Computed values

S_Cu at the Al-terminated θ-CuAl2(001)/Ta-terminated WC-type TaN(0001) coincidence interface, 1.08 nm² of interface per solute atom, surface cell ratio 3:15, relative rotation 15°, residual TaN strain 0.1% / -3.7% by RPBE (remark: not checked against measurements; an idealized interface, with no sites tried inside the TaN; the solute relaxes over 1 Å off that site) -> segregation energy from its most stable form, off the lattice sites beside an empty Cu site, in bulk CuAl2 (negative if bound) (most stable site) -1.31 eV
S_Cu at the (112)[1-10] symmetric tilt grain boundary in θ-CuAl2, Cu substitutional site, 1.7 Å off the boundary plane, 1 solute/0.83 nm² by r²SCAN (remark: not checked against measurements; the solute relaxes over 1 Å off that site) -> segregation energy from its most stable form, off the lattice sites beside an empty Cu site, in bulk CuAl2 (negative if bound) -0.55 eV